First-principles data

ZrRuSb (F-43m) | PBEsol, fully quasi-harmonic | fully quasi-harmonic average linear thermal expansivity at 300 K using the PBEsol functional 8.3 10⁻⁶/K
SbIO6 (R-3) | HSE06 | calculated VBM–CBM gap 2.95 eV
beta-lithium aluminum hydride | PBE0 | calculated lowest direct bandgap 5.77 eV | ρ 1.19 g/cm3; vs measured: LiAlH4 (P21/c): density 0.92 g/cm³
Zr2SiAs3 (P-4m2) | r2SCAN | ρ(300 K) 31.5 uOhm cm